Si-site C complexed with F in the vicinity of the interface between SiO2 and basal-plane 4H-SiC, 0.8 Å deep in 4H-SiC, interface 1, Si-face (0001) 4H-SiC/SiO2 by HISS (remark: one site in one model; one charge is only metastable; the same calculation in HSE06 missed its lab check) -> ε(0/-1) − E_VBM, 4H-SiC 4.66 eV